Calculated properties

ThPtSn in F-43m by r2SCAN meta-GGA => electronic permittivity 21.94, lowest optical vibration at Γ 108 cm⁻¹, top vibration frequency 143 cm⁻¹
wulfenite (MoPbO4) in I41/a by r2SCAN meta-GGA => electronic permittivity 4.91, lowest optical vibration at Γ 60 cm⁻¹, highest vibration at Γ, with the longitudinal shift 893 cm⁻¹
LiF2 in C2/m by r2SCAN meta-GGA => electronic permittivity 2.28
Ta2O3F4 in P4/m by HSE06 hybrid DFT => electronic permittivity 2.76, lowest optical vibration at Γ 49 cm⁻¹, highest vibration at Γ, with the longitudinal shift 984 cm⁻¹
SnRe3SbAs5 in Fmm2 by r2SCAN meta-GGA => electronic permittivity 21.97
AlAsO4 in I41md by r2SCAN meta-GGA => electronic permittivity 3.88, lowest optical vibration at Γ 177 cm⁻¹, highest vibration at Γ, with the longitudinal shift 869 cm⁻¹, mean frequency of the polar vibrations 328 cm⁻¹
CuNaTe in P4/nmm by r2SCAN meta-GGA => electronic permittivity 7.49, lowest optical vibration at Γ -27 cm⁻¹, highest vibration at Γ, with the longitudinal shift 182 cm⁻¹
MgF2 in I4/m by r2SCAN meta-GGA => electronic permittivity 1.76; vs observed: MgF2 (rutile, P42/mnm): electronic permittivity = 1.9